[non-SCC DFTB (tight binding)] SiO2 (P6322), +1.5% biaxial strain in the (11-20) plane: strain energy per atom = 3.919 meV/atom, average in-plane normal stress (+ tensile, − compressive) = 2.812 GPa